a single Al adatom on hydroxylated monoclinic HfO2(-111), with 2.3 terminal OH and 2.3 bridging OH per nm², unreacted with the surface by HSE06+D3(BJ)//r2SCAN+rVV10 (remark: the same calculation in r2SCAN+rVV10 missed its lab check) -> adsorption energy relative to the isolated gas-phase atom (positive = exothermic) 2.39 eV